Computed values

| Compound | Space group | System | Theory | Remark | Result |
|---|---|---|---|---|---|
| thortveitite-type indium germanate | - | biaxial ε_∥ = +1.5%, (001) plane | PET-OMAD-S (machine-learned potential) | - | elastic strain energy 3.141 meV atom⁻¹; average in-plane stress (tensile positive) 2.529 GPa |
| AgTlGeF6 | No. 149 | biaxial ε_∥ = -3%, (0001) plane | r2SCAN meta-GGA | - | elastic strain energy 6.771 meV atom⁻¹; average in-plane stress (tensile positive) -1.991 GPa |
| chalcopyrite AgTlSe2 | - | biaxial ε_∥ = -0.75%, (100) plane | r2SCAN meta-GGA | - | elastic strain energy 0.341 meV atom⁻¹; average in-plane stress (tensile positive) -0.253 GPa |
| Ag2Al2SSe3 | No. 5 | uniaxially strained by +2.4% along [100] | r2SCAN meta-GGA | - | elastic strain energy 1.877 meV atom⁻¹; axial stress under uniaxial loading (tensile positive) 1.089 GPa |
| NaHf2N3 | No. 164 | +1% biaxial strain in (0001), no Poisson relaxation | r2SCAN meta-GGA | - | elastic strain energy 3.928 meV atom⁻¹; average in-plane stress (tensile positive) 4.898 GPa |
| Pd5Sn7 | I4mm | -4.5% uniaxial strain along [100] | PET-OMat-S (machine-learned potential) | - | elastic strain energy 12.34 meV atom⁻¹; axial stress under uniaxial loading (tensile positive) -3.999 GPa |
| MnNi3Ga2 | No. 164 | biaxial ε_∥ = +0.75%, (0001) plane | HSE06 hybrid DFT | doubtful | elastic strain energy 1.227 meV atom⁻¹; average in-plane stress (tensile positive) 2.389 GPa |
| SrCdCu4O6 | No. 25 | +3.6% biaxial strain in (001), no Poisson relaxation | r2SCAN meta-GGA | doubtful: two programs disagree under PBEsol | elastic strain energy 30.39 meV atom⁻¹ |
| PtS | P42/mmc | +2.25% shear strain between [001] and [100] | PET-OMat-S (machine-learned potential) | - | elastic strain energy 1.022 meV atom⁻¹; shear stress 0.742 GPa |
| Mg2SeTe | No. 166 | uniaxially strained by +0.5% along [1-100] | optB88-vdW | - | elastic strain energy 0.167 meV atom⁻¹; axial stress under uniaxial loading (tensile positive) 0.442 GPa |
| KTlPb2Cl6 | R3 | +3% biaxial strain in the (10-10) plane, other dimensions held | DFT-LDA | - | elastic strain energy 7.325 meV atom⁻¹; average in-plane stress (tensile positive) 1.258 GPa |
| Mg3ZnSi2O8 | No. 8 | uniaxially strained by +3% along [001] | rigid-ion Morse (force field) | - | elastic strain energy 5.869 meV atom⁻¹; axial stress under uniaxial loading (tensile positive) 6.582 GPa |